Within r²SCAN+U+rVV10, VCsF4 (No. 123) is found to have an E_f of -3.22 eV atom⁻¹.
ScFeCsTe3 (No. 63) was studied in r²SCAN+rVV10, where its net magnetic moment μ equals 0.00 Bohr magnetons per atom.